Calculated properties

[HSE06-D3(BJ)//r2SCAN+rVV10] fluorinated monoclinic ZrO2(-111), with 18.0 F per nm², reaction Zr* + 4 F* + Zn(C2H5)2(g) → Zr vacancy + ZrF3(C2H5)(g) + ZnF(C2H5)(g) at a top Zr atom (originally bonded to 6 F; already out on the surface, 6.4 Å from its lattice site), in a rebuilt form of the surface, 1.33 nm² cell (remark: r2SCAN+rVV10 missed its lab check on which materials etch; the surface has many rebuilt forms, and lower ones may exist; the surface is metastable, as it has a lower form): overall reaction energy per atom removed = 3.57 eV
[r2SCAN+rVV10] α-PdCl2, (110) surface, reaction Pd* + 2 Cl* + H2O(g) → Pd vacancy + PdCl(OH)(g) + HCl(g) at a top Pd atom (originally bonded to 4 Cl), 1.55 nm² cell (remark: this method missed its lab check on which materials etch; another spin state is close in energy): overall reaction energy per atom removed = 6.08 eV